DFT results

| crystal | case | theory | remark | ΔE_removal at the most favorable site found, with any ligands drawn from the surface [eV] |
|---|---|---|---|---|
| surface of amorphous InGaZnO4, initially clean, with HF adsorbed at an areal density of 1.7 nm⁻² | removal of one surface atom as H2O(g), 1.16 nm² supercell | rev-vdW-DF2//r²SCAN+rVV10 | not checked against measurements; a rebuilt layer, which a real surface needn't reach; an upper bound; one patch of a glass that a learned potential made | 2.48 |
| Si0.5Ge0.5(100)-(2×1) with one H per dimer atom, at an adsorbed HF amount of 0.8 nm⁻² | removal of one surface atom as SiHF(g), 1.23 nm² supercell | r²SCAN+rVV10 | not checked against measurements; a rebuilt layer, which a real surface needn't reach; an upper bound; one random arrangement of the alloy | 4.42 |